- cubic Al<sub>4</sub>HfBa (F-43m, #216), +1% equibiaxial strain in (111): DFT (PBEsol) calculated band gap 0.00 eV
- tetragonal Al<sub>9</sub>Nb<sub>3</sub>Ti<sub>4</sub> (P4/mmm, #123), -3% equibiaxial strain in (001): WC calculated band gap 0.00 eV
- trigonal ordered Cd<sub>0.5</sub>Hg<sub>0.5</sub>Te (P3m1, #156), uniaxially strained by -1% along [11-20]: PBEsol+D3 calculated band gap 0.31 eV
- monoclinic NiPd<sub>2</sub>PtSi<sub>4</sub> (Pm, #6), +1% equibiaxial strain in (010): BLYP calculated band gap 0.00 eV
- orthorhombic gallium(III) antimonide (Cmcm, #63), lattice fixed to that of InSb: DFT (PBEsol) calculated band gap 0.00 eV [experiment: unstrained GaSb (sphalerite, F-43m): band gap = 0.68 eV (298 K)]
- rhombohedral Li<sub>4</sub>PCl (R-3m, #166), -4.5% equibiaxial strain in (0001): vdW-DF-cx calculated band gap 0.56 eV
- orthorhombic InZn (Pmma, #51), lattice fixed to that of MgZn: DFT (PBEsol) calculated band gap 0.00 eV
- δ′-dititanium nitride, -3% equibiaxial strain in (001): DFT (PBE) calculated band gap 0.00 eV
- Hf4Se3S5 (Cm), Cm order with 50% unlike pairs: PBEsol+D3(BJ) calculated band gap 0.20 eV
- ScTlSe2 (R-3m): RPBE calculated band gap 0.90 eV
- tetragonal ordered GeSe<sub>0.2</sub>Te<sub>0.8</sub> (I4/mmm, #139): DFT (PBEsol) (remark: doubtful: the gap is so narrow that the bands may be crossed or inverted) calculated band gap 0.06 eV
- trigonal NiPtFe (P3m1, #156), (0001) plane strained biaxially by +3%, remaining dimensions unchanged: DFT-LDA calculated band gap 0.00 eV